PBEsol+D3(BJ) predicts that rutile-type SiO2 (-2% uniaxial strain along [110]) has an E_strained − E_unstrained of 6.155 meV atom⁻¹ and a longitudinal stress in uniaxial tension (+) or compression (−) of -13.03 GPa.

PBEsol predicts that LaSF (P4/nmm) (+3% biaxial strain in the (001) plane) has an E_strained − E_unstrained of 14.07 meV atom⁻¹ and an average of the two in-plane principal stresses (tension taken as positive) of 4.007 GPa.